DFT results

crystal  symmetry  system  theory  work function Φ [eV]
V8Ru (110) surface  I4/mmm, No. 139  film thickness 18.8 Å  MS-PBEl  4.75